Simulation summary

[r2SCAN+rVV10] Ge(001)-(2×1)-H surface with the in-plane lattice strained −1.5% from its unstrained value, reaction H* + H* → H2(g) (recombinative desorption) at neighbouring atoms of two dimers in one row (Ge-H and Ge-H), surface supercell of 2.48 nm²: TS distance between the two H atoms that become bonded = 0.79 Å, R(Ge-H) in the transition-state geometry, shorter of the two bonds broken = 2.34 Å, transition-state interatomic distance of the Ge–H bond broken in the reaction, larger of two values = 2.37 Å, lower bound on the imaginary frequency of the transition state = 201 cm^-1
[r2SCAN+rVV10] hydroxylated α-cristobalite SiO2(101) (single silanols, 4.9 OH/nm²), reaction O-H* + BH3 → O-BH2* + H2 (first ligand exchange), simulation cell of area 1.63 nm²: dTS(H-H) for the new bond = 1.27 Å, saddle-point distance R(B···O) of the bond formed in the reaction = 1.51 Å, saddle-point distance R(O···H) of the bond broken in the reaction = 1.07 Å, saddle-point distance R(B···H) of the bond broken in the reaction = 1.29 Å, lower bound on the imaginary frequency of the transition state = 398 cm^-1
[r2SCAN+rVV10] hydrogen-covered InN(0001), reaction NH3(g) + H* → NH2* + H2(g) (exchange with a surface group; the molecule's H atom bonds to the surface group's H atom, and the rest of the molecule stays on the surface) at a surface In atom, 3/4 ML H, 1.30 nm² supercell (remark: the saddle covers only a later part of the step; the saddle may be that of another motion): TS distance between the two H atoms that become bonded = 0.77 Å, transition-state interatomic distance of the N–H bond broken in the reaction = 2.27 Å, transition-state interatomic distance of the In–H bond broken in the reaction = 4.28 Å, lower bound on the imaginary frequency of the transition state = 78 cm^-1